Crystal; Space group; Functional; Formation energy per atom [eV/atom]
ScGa5N6; P3m1; DFT-r2SCAN; -0.8
Hf2PtS3SeTe2; Cm, no. 8; r²SCAN+D3(BJ); -1.1